Simulation summary

Formula; Space group; System; Functional; Result
4H-SiC; -; Cl_C–P_Si, 4H polytype, charge -1, spin 1/2, on the hexagonal site of C and the quasi-cubic site of Si, about C1 symmetry; r2SCAN on HSE06 geometries; "net spin on all the C atoms 0.29 electrons; net spin on all the Cl atoms 0.02 electrons; net spin on all the P atoms 0.00 electrons; net spin on all the Si atoms 0.68 electrons"
C; Fd-3m; O on C's site next to Sn on C's site, charge +1, spin 1/2, about Cs symmetry; DFT-HSE06; "net spin on all the C atoms 0.90 electrons; net spin on all the O atoms 0.09 electrons; net spin on all the Sn atoms 0.01 electrons"